First-principles data

crystal & case & functional & remark & segregation energy from a substitutional site in bulk Mo (negative if bound) (most stable site) [eV] \\
\hline
magnesium solute at the Σ3[1$\bar{1}$0](111) symmetrical tilt grain boundary in body-centered cubic molybdenum & one impurity atom per 0.69 nm² & r²SCAN & this method missed its lab check & -0.64 \\